Calculated properties

Compound & Symmetry & Case & Functional & Remark & Result \\
\hline
SiH3N(CH3)2 on CH3CH(CH3)O-covered C54 TiSi2(111) (Si-terminated, initially 4.4 CH3CH(CH3)O/nm²) & - & supercell area of 1.36 nm² & RPBE//rev-vdW-DF2 & the same calculation in rev-vdW-DF2 missed its lab check on clean surfaces; the surface itself rearranges; the layer rearranges into a lower form than its reference; an adsorbed state may be short-lived; it may split as it lands; the search may have missed a lower arrangement of the layer & adsorption energy (negative values indicate binding) 0.14 eV \\
gallium(III) arsenide & - & H interstitial paired with As-site N, charge 0, spin 1/2, about C3v symmetry, nucleus: As with 4 Ga at 2.43 to 2.45 Å, 2.43 Å from the atom with the most spin, mean of 3 alike & HSE & the isotropic part lacks core polarization; in a test radical the isotropic part was over 25% off the all-electron value & ⁷⁵As isotropic hyperfine coupling constant a_iso 68.5 MHz; ⁷⁵As dipolar hyperfine coupling A_dip (A∥ = A_iso + 2A_dip) 14.3 MHz \\
a-InGaO (In:Ga = 1:2) & - & O atom (bonded to 1 In and 2 Ga; 2.79 Å from the defect) at an O vacancy (charge +2; the missing O was bonded to 1 In and 2 Ga; nearest metals Ga at 1.8 Å, In at 2.1 Å, Ga at 2.6 Å, Ga at 3.2 Å and In at 3.3 Å) & r²SCAN & not checked against measurements; a learned potential made the glass; includes a lasting rearrangement of the glass; without the cell's charged background, about 0.2 eV higher per unit of positive charge; with the core hole its sign may differ & initial-state O 1s core-level binding energy shift relative to the O average in the defect-free film 0.94 eV; initial-state O 1s core-level shift (CLS) from the same atom's binding energy in the pristine structure 0.39 eV \\
NH3* decomposition to NH2* and H* on the (10-15) face of ruthenium carrying 1.8 acetylacetonate groups per square nanometer & - & 1.69 nm² cell, acac: acetylacetonate & harmonic transition-state theory on rev-vdW-DF2 & this method missed its lab check on clean surfaces' barriers & log10(kf/s⁻¹) at 200 °C 2.1; log10(kf/s⁻¹) at 300 °C 4.0; log10(kf/s⁻¹) at 400 °C 5.3; log₁₀(k_−1/s⁻¹), reverse step, per site with θ = 1 for each reacting adsorbate, T = 300 °C 0.5 \\
O-site vacancy in 5:1 In:La amorphous oxide (cation atomic ratio) & - & averaged over 3 O sites, each coordinated by 4 In & HSE & a learned potential made the glass; not checked against measurements & minimum single-hop barrier for vacancy migration, q = +2 0.57 eV \\
reaction Ir(acac)(CO)2* + O* → Ir(CH3C(O)CHC(CH2)O)(CO)2* + OH* on Ir(100) & - & acac: acetylacetonate & rev-vdW-DF2 & this method puts whole depositions too far uphill & ΔrE for separately adsorbed species -0.84 eV \\
bare Cu(111) & - & C atom (bonded to O and Co, and to Cu of the surface; one of 4 alike) of intact adsorbed Co2(CO)8, coverage 1.14 per nm² & RPBE ΔSCF on r2SCAN+rVV10 geometries & not checked against measurements; at best metastable, as a reacted form is lower & core-level C 1s binding-energy shift (relative to C bonded to O and Co in gaseous Co2(CO)8, a mean over 6 such atoms, after adding the adsorbate-free surface's work function) -3.09 eV \\
adsorbate-free β-Si3N4(0001) & - & surface Si atom (bonded to 3 N, and to N of the adsorbate; 0.3 Å below the adsorbate-free surface's top heavy atom) beside intact adsorbed N2H4, adsorption density 0.67 nm⁻² & HSE06 ΔSCF on r2SCAN+rVV10 geometries & its lab check passed, but had no case like this; the surface is metastable, as it has a lower form & Si 2p3/2 core-level binding energy (CLBE, from the surface's pre-adsorption vacuum level, aligned to one measured peak) 106.86 eV; ΔEB(Si 2p3/2) relative to the substrate line 0.05 eV \\
cubic Al3GaP4 & P-43m, #215 & Ga-site Er, ordered alloy, chemical potentials referenced to the elemental phases & r2SCAN with HSE06 band edges & the guest's 4f shell is frozen; not checked against measurements & formation energy (EF = Eg/2) -0.50 eV; favored charge state for the Fermi level at the gap center 0.00 e \\
anatase TiO2 (I41/amd) with Sb on 3.12% of the Ti sites (9.1×10²⁰ cm⁻³) & - & periodic array of neutral dopants, at the undoped r2SCAN lattice, no spin-orbit coupling & r²SCAN & not checked against measurements & Fermi level position above the CBM 0.308 eV \\
α-quartz silicon dioxide & P3_221, #154 & vacancy on the O sublattice paired with Si-site Zr, net spin moment: 0 μB for charge +2, 1 μB for charge +1, metastable defect configuration for charge +2 & HSE & one charge is never the lowest (negative U); one vibration describes it poorly; such values missed their lab check & Huang-Rhys parameter for charge state +2, from the relaxed geometry of charge state +1 63; 1D effective phonon energy ħΩ, charge +2, +2/+1 CCD 55 meV; Huang-Rhys parameter for charge state +1, from the relaxed geometry of charge state +2 40; 1D effective phonon energy ħΩ, charge +1, +2/+1 CCD 32 meV; FWHM at 0 K of the luminescence from electron capture by a centre of charge +2 0.49 eV \\
monoclinic hafnia & P2_1/c, #14 & vacancy on the O sublattice paired with Hf-site Ti, O site type: 3 × Hf at mean 2.08 Å, spin polarization 2 μB at q = 0 and 1 μB at q = -1, metastable minimum used for q = -1 & DD-r2SCAN & such values missed their lab check & vertical emission energy for radiative capture of an electron by the defect in charge state 0 0.69 eV; vertical electron photoionization energy of the defect in charge state -1 2.59 eV \\
aluminium fluoride & - & F primary knock-on atom (PKA), α-AlF3 structure, struck atom bonded to 2 Al, 176-atom cell, T = 0 K, recoil along [0.86 0.14 -1 0.32] (four-index hexagonal axes), 29° off the nearest bond vector, passing 0.9 Å from the Al atom 1.6 Å ahead, one 29.7 eV recoil run & r2SCAN molecular dynamics & - & PKA displacement at t = 29.95 fs 2.80 Å; PKA displacement at t = 46.52 fs 3.57 Å; PKA displacement at t = 69.41 fs 3.71 Å; PKA displacement at t = 101.11 fs 4.08 Å; PKA displacement at t = 151.93 fs 4.47 Å; PKA displacement at t = 226.25 fs 4.64 Å \\
hexagonal pentatitanium trisilicide & P6_3/mcm, #193 & Hf diffusing by the vacancy mechanism, substituting for Ti, as a complex with a vacant Ti site & r²SCAN & this method missed its lab check; a structure wasn't relaxed in its final electronic state & Q at fixed vacancy concentration 2.91 eV \\
bare hexagonal La2O3(0001) & - & gain peak (mostly the C-H stretch of CH3 bonded to N; the higher in wavenumber of 2 such) in the infrared difference spectrum (after less before, reacting groups only, field normal to the surface, 20 cm-1 line width) of the step SiMe3(NMe2) → SiMe3* + NMe2*, 1.2 nm² cell & r2SCAN+rVV10 & not checked against measurements; the product may have lower forms & gain in integrated IR intensity per cell, taken as that of one line of matching height 26 km/mol \\
amorphous Al3O3N & - & one Kr atom, at one cell's bottleneck, centred 2 Å from the nearest atom of the undisturbed glass, closest contact Kr to Al 2.44 Å & r2SCAN+rVV10 & not checked against measurements; a learned potential made the glass; bonds of the glass change; what the saddle joins is unconfirmed; the top is approximate, as no saddle converged & bottleneck energy of the easiest permeation path through the glass, relative to the permeant in vacuum 6.05 eV; diffusion energy barrier ΔE_diff (top of the easiest pathway through the glass, with the lowest-energy site as zero) 3.83 eV; ZPE correction to the permeation barrier 0.03 eV \\
the reaction Si3H8* → SiH3SiH2SiH2* + H* on Si-terminated PtSi(011) (axes b < a < c) precovered with 15.8 Si per nm² & - & 1.58 nm² cell & harmonic transition-state theory on RPBE//rev-vdW-DF2 & the surface itself rearranges; the layer rearranges into a lower form than its reference; an adsorbed state may be short-lived; the search may have missed a lower arrangement of the layer & log₁₀(k_−1/s⁻¹), reverse step, per site with θ = 1 for each reacting adsorbate, T = 300 °C -4.3 \\
a-InZnO (In:Zn = 2:1) & - & O atom (bonded to 2 In and 2 Zn at 2.00 to 2.13 Å), quenched sample no. 8, free of defects & r²SCAN & such values missed their lab check; a learned potential made the glass & C_Q (e²qQ/h) of ¹⁷O -2.62 MHz; ηQ 0.64 \\
the gas-phase ligand exchange Mo(CH2CHCH2)4 + Al(CH3)3 → Mo(CH2CHCH2)3(CH3) + Al(CH2CHCH2)(CH3)2 & - & - & ωB97M-V//ωB97X-D3(BJ) & - & transmission coefficient κ (Eckart tunneling, highest TS, 100 °C) 1.1; transmission coefficient κ (Eckart tunneling, highest TS, 200 °C) 1.1; transmission coefficient κ (Eckart tunneling, highest TS, 300 °C) 1.1; transmission coefficient κ (Eckart tunneling, highest TS, 400 °C) 1 \\
Ga-As cleavage by aqueous acetic acid in a Ga(OH)2(H2O)-AsH2 cluster representing GaAs & - & 3 additional explicit waters, etchant concentration 1 mol/L, via initial coordination of the entering group to the metal & LC-ωPBE-D3(BJ)/SMD//B3LYP-D4 & this method missed its lab check; the metal has fewer neighbors than in many solids, so may react far more easily than its film; the metal may hold too few waters; ωB97M-V's barriers on metals are below measured ones & effective activation Gibbs energy at 25 °C (maximum rise above the lowest preceding minimum, reactants included) 60.6 kJ/mol; per-bond log10 TST rate (rate in s⁻¹) for 1 M etchant at T = 25 °C 2.2 \\
a-GaZnO (Ga:Zn = 1:5) & - & Ga atom (neighbours O at 1.82, 1.83, 1.87 and 1.90 Å; nearest metal Zn at 2.83 Å; 4.61 Å from the defect) at an O vacancy holding one H (charge 0; as H on metal; the missing O was bonded to 4 Zn; nearest metals Zn at 1.9 Å, Zn at 1.9 Å, Zn at 2.2 Å, Zn at 2.7 Å and Zn at 2.9 Å) & r²SCAN & not checked against measurements; a learned potential made the glass; it may ionize in a larger cell; this method's Ga and In couplings were 30 to 70% too small in two measured radicals; the isotropic part lacks core polarization; this form is never the stable one in HSE06 & isotropic ⁶⁹Ga hyperfine interaction A_iso 59.5 MHz; ⁶⁹Ga hyperfine tensor principal component with the smallest absolute value 58.1 MHz; gallium-69 principal hyperfine parameter A of intermediate magnitude 58.3 MHz; largest-magnitude ⁶⁹Ga A-tensor principal component 62.0 MHz \\
MoCl5 on Si-terminated tetragonal MoSi2(112) with 6.5 preadsorbed Cl atoms per nm² & - & supercell area of 1.24 nm² & rev-vdW-DF2 & this method missed its lab check on clean surfaces; the surface itself rearranges; the layer rearranges into a higher form than its reference, and a lower one may exist; an adsorbed state may be short-lived; may include a further rebuilding of the surface; it binds differently on the clean surface & change in adsorption energy relative to the clean surface (positive = weaker binding) 2.31 eV \\
cubic carbon & Fd-3m, #227 & H_i at the Lomer dislocation, Burgers vector 1/2⟨110⟩, line along ⟨110⟩, glide plane (001), core structure: 5/7 ring, one defect per 10.1 Å of line & HSE06 on r2SCAN geometries & not checked against measurements; the crystal between the cell's cores is strongly sheared & thermodynamically stable defect charge state at the core, midgap Fermi level 0.00 e; thermodynamically stable defect charge state in bulk, midgap Fermi level 0.00 e; core-site defect level (+1/0) above bulk Ev 0.65 eV; core-site defect level (0/-1) above bulk Ev 3.05 eV; Fermi level above the bulk VBM at which the defect in the bulk changes between charge states +1 and 0 1.55 eV; Fermi level above the bulk VBM at which the defect in the bulk changes between charge states 0 and -1 3.97 eV \\
amorphous Ga2O3 & - & O atom (bonded to 3 Ga; 3.90 Å from the defect) at interstitial H (charge +1; as a hydroxyl; nearest metals Ga at 2.4 Å, Ga at 2.4 Å, Ga at 2.6 Å, Ga at 2.7 Å and Ga at 3.4 Å) & LAK on r2SCAN geometries & such values missed their lab check; a learned potential made the glass & C_Q (e²qQ/h) of ¹⁷O 5.13 MHz \\